Computed values

When Yb₄Sb₂O in I4/mmm is calculated with r2SCAN+rVV10, the formation enthalpy is -1.83 eV per atom.